First-principles data

When C14H4Te12 (P-1) is calculated with r2SCAN+D3(BJ), the heat of formation is 0.63 eV per atom. When Ir8Ge (I4/mmm) is calculated with PBEsol, the heat of formation is 0.08 eV per atom. When Rh4Cu2In2BC (#139) is calculated with PET-OMat-S (machine-learned potential), the heat of formation is -0.13 eV per atom. When Ti6RhPd (#200) is calculated with r²SCAN, the heat of formation is -0.39 eV per atom. We ran r2SCAN-L on ScCu4Cd (#216) and found that its heat of formation is -0.22 eV per atom. We ran r²SCAN on Y4AuAsSe2 (P-1) and found that its heat of formation is -1.72 eV per atom. When Mn3FeB3 (#63) is calculated with PBE, the heat of formation is -0.36 eV per atom. We ran SevenNet-0 (machine-learned potential) on VFe (#74) and found that its heat of formation is -0.21 eV per atom. When Ti3NbN (#221) is calculated with HSE06 (remark: doubtful: it includes the strain energy of another functional's geometry), the heat of formation is -0.82 eV per atom. When K2In (#191) is calculated with PBEsol, the heat of formation is 0.07 eV per atom. We ran HSE06 on Bi12HfO20 (#197) and found that its heat of formation is -1.37 eV per atom. We ran PBEsol on LiAlSiS4 (I-4) and found that its heat of formation is -1.02 eV per atom.